First-principles data

Formula	Space group	System	Theory	Result
LiLa<sub>2</sub>O<sub>6</sub>As	P2/c, no. 13	-	r²SCAN	bulk modulus 106 GPa
AlMoB<sub>2</sub>O<sub>6</sub>	R-3, no. 148	-	HSE	energy of formation -2.46 eV/atom
ZrHfSr<sub>2</sub>Se<sub>2</sub>S<sub>4</sub>	P2<sub>1</sub>/m, no. 11	-	r2SCANh	volume 24.1 Å³/atom
antiperovskite TlCa<sub>3</sub>N	-	spin-orbit: if heavy	the bands' velocities (r2SCAN, with PBEsol's spin-orbit correction)	plasma energy in r2SCAN 3.01 eV